Calculated properties

Q: What does GGA-PBEsol give for a neutral native C interstitial (C(i)) in C4TaTi3 [Cmmm] (32-atom cell, from the pure elements)?
A: The E_f is 3.9 eV.

Q: What does HSE06+D3 give for a 2D sheet of S7SeSn3Ti [Pm] (1 layer)?
A: The computed band gap is 1.0 eV.

Q: What does SevenNet-l3i5 (machine-learned potential) give for AlGa2Li3S6 [Cm]?
A: The incompressibility is 57 GPa.

Q: What does r²SCAN+rVV10 give for a neutral Pt monovacancy (VPt) in As2K2Pt [C2/c] (30-atom cell)?
A: The computed largest Eg near the Fermi energy is 0.907 eV and the computed energy of the lowest unoccupied state relative to the highest occupied state is 0.907 eV.

Task: estimate the r2SCAN meta-GGA result for a neutral Ti monovacancy (VTi) in Al6Ti [C2/m] (56-atom cell, Ti-rich).
Answer: E_f 1.9 eV

Q: What does BLYP give for Sr incorporated on the Cs sublattice (SrCs) in Au2CsRb [Fm-3m] (1 in 8)?
A: The computed largest Eg near the Fermi energy is 0.422 eV and the computed energy of the lowest unoccupied state relative to the highest occupied state is 0.000 eV.

Q: What does GGA-PBEsol give for As3La4Se [P2/c]?
A: The average DOS within approximately ±0.4 eV of the Fermi level is 0.282 states/eV per atom.

Task: estimate the SCAN result for a neutral O monovacancy (VO) (next to 2 Ca, 2 Mg and 2 Zn) in CaMg6O8Zn [P4/mmm] (32-atom cell, from the pure elements) (remark: doubtful: it includes the strain energy of another functional's geometry).
Answer: E_f 5.8 eV

Task: estimate the PET-OMat-S (machine-learned potential) result for a neutral Cu vacancy in La2AuCu2 [P4/mbm] (30-atom cell, from the pure elements).
Answer: E_f 0.3 eV

Task: estimate the r²SCAN+rVV10 result for CoNiPt2 [I4/mmm] (remark: doubtful: it includes the strain energy of another functional's geometry).
Answer: formation energy from the elements -0.1 eV atom⁻¹

Task: estimate the PBEsol+DMFT result for the CoHfIrSc(110) surface [F-43m] (6.7 Å film).
Answer: computed band gap 0.0 eV

Q: What does HSE06 hybrid DFT give for a (101) surface slab of AuFe2Zr3 (about 9 Å thick (on the ordered crystal's own axes), with Mn for the outermost Fe)?
A: The average DOS within approximately ±0.2 eV of the Fermi level is 0.581 states/eV per atom, the near-EF spin polarization is 8.10 % and the maximum spin magnetic moment on a single atom is 4.273 Bohr magnetons.

Task: estimate the HSE06 hybrid DFT result for a neutral Te monovacancy (VTe) (site 2 of 5) in Cd5STe5Zn [Pmm2] (24-atom cell, from the pure elements) (remark: doubtful: it includes the strain energy of another functional's geometry).
Answer: E_f 2.9 eV

Task: estimate the HSE06 hybrid DFT result for a (10-10) surface slab of BiMg5 (about 8 Å thick ({11-20} on the underlying hexagonal axes), with Al for the outermost Mg) (remark: doubtful).
Answer: average DOS within approximately ±0.2 eV of the Fermi level 0.258 states/eV per atom

Q: What does PET-MAD-S 1.6+D3(BJ) (machine-learned potential) give for a sheet of Mo2SSeTe2 [Cm] (2 layers)?
A: The cleavage energy is 0.5 J m⁻².

Task: estimate the r²SCAN+SOC result for GeTaTi2 [P4/mmm].
Answer: cell volume per atom 16 Å^3/atom